First-principles data

| formula | space group | method | modulus of rigidity (G) [GPa] | Young's modulus (Y) [GPa] | experimental value |
|---|---|---|---|---|---|
| FeIrAl2 | I4/mmm | DFT-r2SCAN | 97 | 247 | - |
| CaCu$_5$V$_2$O$_{12}$ | Pn-3 | DFT-r2SCAN | 83 | 219 | - |
| ordered In$_{0.5}$Ga$_{0.25}$Al$_{0.25}$N | R3m | r2SCAN+rVV10 | 73 | 191 | - |
| La8Mg4Ga2Ge2O23 | P1 | r2SCAN+U | 81 | 206 | - |
| ordered Cd$_{0.25}$Zn$_{0.75}$S | I-42m | r2SCAN+rVV10 | 29 | 77 | - |
| K$_3$Y$_3$AgMg$_4$GaSe$_3$S$_9$ | P1 | DFT-r2SCAN | 23 | 60 | - |
| LiTaO3 | Pnma | DFT-r2SCAN | 77 | 179 | LiTaO3 (R3c): Young's modulus 200 GPa (approximate value); LiTaO3 (trigonal, R3c): shear modulus 92.02 GPa (298 K, Hill average of single-crystal elastic constants) |
| CaMgMo6S8 | P1 | r2SCAN+rVV10 | 34 | 90 | - |
| Zn$_2$Hf$_5$N$_4$ | P6$_3$/mmc | DFT-r2SCAN | 125 | 306 | - |
| Zr3NbAs4 | Pm-3m | DFT-r2SCAN | 67 | 171 | - |
| Lu3TaO7 | P21/c | DFT-r2SCAN | 88 | 225 | - |
| Ti$_3$O$_3$N$_2$ | Cmcm | DFT-r2SCAN | 92 | 238 | - |